At the r²SCAN+U level, KMn(HSO4)(SO4)·2H2O in P1, no. 1 shows a mean spins with what they induce (Mn) of 5 μB.